{"compound": "Mn7SiO12", "space_group": "I41/acd", "method": "r2SCAN+U", "Curie point [K]": 225, "molecular-field ordering temperature [K]": 317, "Weiss temperature θ_W [K]": 302, "spin wave (SW) bandwidth W_SW [meV]": 71, "spin wave stiffness D [meV Å²]": 66, "A_ex [pJ/m]": 3.6}
{"compound": "CuNiS4", "space_group": "C2/c", "method": "r²SCAN", "Curie point [K]": 86, "molecular-field ordering temperature [K]": 108, "Weiss temperature θ_W [K]": 108, "spin wave (SW) bandwidth W_SW [meV]": 93}